First-principles data

the gas-phase dissociative ionization e⁻ + SiMeCl → SiMe⁺ + Cl + 2 e⁻ was studied in PBE0-D3(BJ)//ωB97X-D3(BJ) (remark: not checked against measurements), where its thermodynamic threshold (T = 0 K) equals 11.59 eV. Within CCSD(T)//ωB97X-D3(BJ), the gas-phase dissociative electron attachment e⁻ + AsF4 → AsF3⁻ + F (remark: not checked against measurements) is found to have a thermodynamic threshold (T = 0 K) of 0.94 eV. the O⁻ + Zr(OH)⁺ ion-pair channel of gas-phase ZrO(OH) under electron impact was studied in ωB97M-V//ωB97X-D3(BJ) (remark: not checked against measurements), where its thermodynamic threshold (T = 0 K) equals 12.26 eV. the gas-phase dissociative electron attachment e⁻ + InCl2Br → InCl2 + Br⁻ was studied in ωB97M-V//ωB97X-D3(BJ) (remark: not checked against measurements), where its thermodynamic threshold (T = 0 K) equals -0.10 eV. Within B2GP-PLYP-D3(BJ)//ωB97X-D3(BJ), the gas-phase dissociative electron attachment e⁻ + ZnEtBr → ZnBr⁻ + C2H5 (remark: not checked against measurements) is found to have a thermodynamic threshold (T = 0 K) of 0.65 eV. the F⁻ + B(NH$_{2}$)$_{2}$⁺ ion-pair channel of gas-phase BF(NH$_{2}$)$_{2}$ under electron impact was studied in ωB97M-V//ωB97X-D3(BJ) (remark: not checked against measurements), where its thermodynamic threshold (T = 0 K) equals 9.59 eV. electron ionization of gaseous SiH$_{3}$(CF$_{3}$) with neutral loss of SiH$_{3}$ to leave CF$_{3}$⁺ and 2 free electrons was studied in CCSD(T)//ωB97X-D3(BJ) (remark: not checked against measurements), where its thermodynamic threshold (T = 0 K) equals 12.68 eV. the gas-phase dissociative ionization e⁻ + Ir(CO)(CNMe) → Ir(CO) + CNMe⁺ + 2 e⁻ (CNMe: methyl isocyanide) was studied in r²SCAN-D4//ωB97X-D3(BJ) (remark: not checked against measurements), where its thermodynamic threshold (T = 0 K) equals 13.57 eV. Within PBE0-D3(BJ)//ωB97X-D3(BJ), the gas-phase dissociative electron attachment e⁻ + CuF(OH) → CuF⁻ + OH (remark: not checked against measurements; the double hybrid and the other functionals disagree) is found to have a thermodynamic threshold (T = 0 K) of 1.60 eV. the gas-phase ion-pair formation e⁻ + MoCpH → MoCp⁺ + H⁻ + e⁻ was studied in ωB97M-V//ωB97X-D3(BJ) (remark: not checked against measurements; a ground state's spin is unsure), where its thermodynamic threshold (T = 0 K) equals 8.10 eV. the gas-phase electron-impact dissociative ionization SeOF$_{3}$ + e⁻ → O⁺ + SeF$_{3}$ + 2e⁻ was studied in CCSD(T)//ωB97X-D3(BJ) (remark: not checked against measurements), where its thermodynamic threshold (T = 0 K) equals 16.20 eV. the gas-phase dissociative electron attachment e⁻ + BCl2(OEt) → BCl2⁻ + OEt was studied in PBE0-D3(BJ)//ωB97X-D3(BJ) (remark: not checked against measurements; a structure keeps a stray imaginary mode), where its thermodynamic threshold (T = 0 K) equals 4.40 eV. Within CCSD(T)//ωB97X-D3(BJ), the gas-phase electron-impact dissociative ionization AlBr$_{3}$(C$_{2}$H$_{4}$) + e⁻ → Br⁺ + AlBr$_{2}$(C$_{2}$H$_{4}$) + 2e⁻ (remark: not checked against measurements) is found to have a thermodynamic threshold (T = 0 K) of 15.39 eV. the gas-phase ion-pair formation e⁻ + IrCp(CO)(PMe3) → IrCp(CO)⁻ + PMe3⁺ + e⁻ was studied in PBE0-D3(BJ)//ωB97X-D3(BJ) (remark: not checked against measurements), where its thermodynamic threshold (T = 0 K) equals 9.21 eV. Within r²SCAN-D4//ωB97X-D3(BJ), the gas-phase dissociative ionization e⁻ + SiCl2(OMe) → SiCl2⁺ + OCH3 + 2 e⁻ (remark: not checked against measurements) is found to have a thermodynamic threshold (T = 0 K) of 12.44 eV. the Cl⁻ + Rh(CO)$_{2}$⁺ ion-pair channel of gas-phase RhCl(CO)$_{2}$ under electron impact was studied in r²SCAN-D4//ωB97X-D3(BJ) (remark: not checked against measurements; a ground state's spin is unsure), where its thermodynamic threshold (T = 0 K) equals 8.25 eV. Within r²SCAN-D4//ωB97X-D3(BJ), the gas-phase dissociative electron attachment e⁻ + SiH3(hmds) → SiH3⁻ + hmds (hmds: bis(trimethylsilyl)amido) (remark: not checked against measurements) is found to have a thermodynamic threshold (T = 0 K) of 2.94 eV. the reaction SiHFClBr(g) + e⁻ → SiHFCl(g) + Br⁻(g) was studied in r²SCAN-D4//ωB97X-D3(BJ) (remark: not checked against measurements), where its thermodynamic threshold (T = 0 K) equals 0.70 eV. Within r²SCAN-D4//ωB97X-D3(BJ), electron-impact ion-pair formation from gas-phase Al(NH$_{2}$)$_{2}$ yielding Al(NH$_{2}$)⁺ and NH$_{2}$⁻ (remark: not checked against measurements) is found to have a thermodynamic threshold (T = 0 K) of 10.45 eV. Within CCSD(T)//ωB97X-D3(BJ), the gas-phase dissociative ionization e⁻ + Se(NMe2) → Se⁺ + NMe2 + 2 e⁻ (remark: not checked against measurements) is found to have a thermodynamic threshold (T = 0 K) of 12.04 eV. Within B2GP-PLYP-D3(BJ)//ωB97X-D3(BJ), dissociative ionization of gas-phase TaCl$_{4}$Br by electron impact to give TaCl$_{3}$Br⁺ + Cl + 2e⁻ (remark: not checked against measurements) is found to have a thermodynamic threshold (T = 0 K) of 10.65 eV. the gas-phase dissociative ionization e⁻ + GeMe2F → GeMeF⁺ + CH3 + 2 e⁻ was studied in PBE0-D3(BJ)//ωB97X-D3(BJ) (remark: not checked against measurements), where its thermodynamic threshold (T = 0 K) equals 10.63 eV. Within CCSD(T)//ωB97X-D3(BJ), electron ionization of gaseous IrO$_{2}$(OH)$_{2}$ with neutral loss of IrO$_{2}$(OH) to leave OH⁺ and 2 free electrons (remark: not checked against measurements; some of this molecule's thresholds have a large triples correction) is found to have a thermodynamic threshold (T = 0 K) of 14.38 eV. Within PBE0-D3(BJ)//ωB97X-D3(BJ), the gas-phase dissociative ionization e⁻ + CoF(OH) → CoF + OH⁺ + 2 e⁻ (remark: not checked against measurements; a ground state's spin is unsure) is found to have a thermodynamic threshold (T = 0 K) of 17.15 eV.